DFT results

r²SCAN, harmonic predicts that monoclinic Ti3Ca2O8 (space group C2/m) (element: Ti) has a lowest optical phonon at Γ (negative if imaginary) by r2SCAN of 83 cm⁻¹, a highest phonon at Γ without the LO shift by r2SCAN of 698 cm⁻¹, a lowest phonon among the waves that double the cell (negative if imaginary) by r2SCAN of 66 cm⁻¹, a most imaginary phonon (negative, or 0 if there is none) by r2SCAN of 0 cm⁻¹, a top of the phonon spectrum by r2SCAN of 756 cm⁻¹ and a mean phonon frequency by r2SCAN of 371 cm⁻¹.
HSE06 predicts that rhombohedral Al2Ca3O6 (space group R-3) has a theoretical band gap of 4.9 eV.
HSEsol predicts that tetragonal In3AgSb2Te2 (space group P-4m2) has a theoretical least direct gap of 0.44 eV, a theoretical band gap with spin-orbit coupling of 0.21 eV, a density of 5.91 g/cm³ and an energy above competing phases of 7 meV/atom.
strained cells' stresses (r²SCAN+rVV10) predicts that monoclinic Sc2CaTe4 (space group P2/m) has a longitudinal modulus, as AMSET was given it of 75 GPa.
r2SCAN predicts that monoclinic MnSr2TeO6 (space group P21/c) (remark: with a line 95% as strong at 614 cm⁻¹) has a frequency of the strongest infrared line of 375 cm⁻¹.
r²SCAN+rVV10 gives chalcopyrite Ga2SbAs a formation energy of -0.3 eV per atom.
rev-vdW-DF2 predicts that orthorhombic AgPtPd2 (space group Pmmm) has a volume of 16 Å³ per atom.
Boltzmann transport at a constant relaxation time (r²SCAN's bands fitted to HSE06's, with spin-orbit coupling) gives chalcopyrite AlCuTe2 (temperature: 600, bands: hse06, doping: 19) a Seebeck coefficient with 10¹⁹ electrons per cm³ at 600 K from the bands alone of -460 μV/K, a conductivity mass with 10¹⁹ electrons per cm³ at 600 K of 0.47 mₑ, a complexity factor with 10¹⁹ electrons per cm³ at 600 K of 7.6, a peak power factor with electrons at 600 K for 10 fs of 76.3 μW/(cm K²), a peak power factor with electrons at 600 K for 10 fs along the best axis of 82.8 μW/(cm K²) and a ratio of the best axis's peak power factor with electrons at 600 K to the worst axis's at that doping of 1.3.